Calculated properties

alpha-quartz SiO2 (space group P3221), interstitial Cu, charge +1 by r2SCAN → mean Bader charge on 2 O atoms at 1.9 Å from the defect centre -1.58 e, mean Bader charge on 2 O atoms at 2.5 Å from the defect centre -1.63 e, Bader atomic charge at a single O site (distance to defect centre: 2.6 Å) -1.63 e, Bader atomic charge at a single O site (distance to defect centre: 2.7 Å) -1.63 e, mean Bader charge on 4 Si atoms at 2.8 Å from the defect centre 3.25 e, Bader atomic charge at a single O site (distance to defect centre: 3.3 Å) -1.63 e